Calculated properties

Q: What does r²SCAN give for chalcomenite (CuSeO3·2H2O)?
A: The net magnetization is 0.00 μB per atom.

Task: estimate the r²SCAN+rVV10 result for NaTi3Bi5 (P6/mmm).
Answer: volume 28.4 A^3/atom

Q: What does r²SCAN give for CaPt4In (F-43m)?
A: The Ca 3d partial density of states at the Fermi level per eV per Ca atom is 0.082, the Pt 5d partial density of states at the Fermi level per eV per Pt atom is 0.33, the In 5s partial density of states at the Fermi level per eV per In atom is 0.12 and the In 5p partial density of states at the Fermi level per eV per In atom is 0.15.

Q: What does r²SCAN+rVV10 give for BaRuSi (Cmcm)?
A: The closest Ru–Si contact distance is 2.36 angstrom and the closest Ba–Ru contact distance is 3.39 angstrom.

Task: estimate the r²SCAN result for Mg3Ni2Sn2 (R-3m).
Answer: g(EF) 0.34 per eV per atom

Q: What does HSE06 give for Li3Cd2RuO6 (C2/m)?
A: The computed E_gap is 2.51 eV.

Q: What does r²SCAN give for SrLa2YIr (P4/mmm)?
A: The formation enthalpy is -0.36 eV per atom.

Task: estimate the r²SCAN result for YPd7Cu5 (Imm2).
Answer: optical reflectivity R at 450 nm 54 %, optical reflectivity R at 550 nm 56 %, optical reflectivity R at 633 nm 58 % and optical reflectivity R at 650 nm 59 %

Q: What does r²SCAN+rVV10 give for PbCeCu2Cl8 (P-1)?
A: The DOS spin polarization at EF is 100 %.

Task: estimate the r²SCAN+rVV10 result for FeIn2S4 (I-42m).
Answer: in-plane (ab) hole effective mass 5.7 mₑ and c-axis hole effective mass 6.8 mₑ

Task: estimate the r²SCAN+rVV10 result for K2MnU2Te6 (C2/m).
Answer: absolute value of the spin moment μS at the Mn site (SOC included) 4.47 μ_B, absolute value of the spin moment μS at the U site (SOC included) 2.11 μ_B and total ms (with SOC) 8.82 μB per formula unit

Task: estimate the r²SCAN result for Ti4Nb4Al (Fmmm).
Answer: 3d orbital population per Ti atom (occupied states) 2.8, mean energy of the filled titanium 3d states measured from the Fermi level -1.29 eV, 4d orbital population per Nb atom (occupied states) 4.4, mean energy of the filled niobium 4d states measured from the Fermi level -1.67 eV, 3p orbital population per Al atom (occupied states) 2.6 and mean energy of the filled aluminum 3p states measured from the Fermi level -2.44 eV